Q: What does PW6B95-D3(BJ)//ωB97X-D3(BJ) give for the reactant complex (RC) of the protolysis PtCl2(CO)2(g) + N2H4(g) → Pt(NH2NH)Cl(CO)2(g) + HCl(g) (spin singlet) (remark: not checked against measurements)?
A: The 298 K enthalpy referenced to the isolated reactants is -23.6 kJ mol⁻¹.

Q: What does hybrid DFT (HSE06) give for an N dangling bond (backed by two Si) with S in place of the N near the interface of SiO2 on Si3N4 (6.0 Å into the amorphous Si3N4 from interface 2) (remark: one site in one model; not checked against measurements)?
A: The passivation reaction energy (negative if exothermic) exchanging atoms with orthorhombic S8 and N2 molecules (Fermi level at mid-gap of amorphous Si3N4) is -0.04 eV.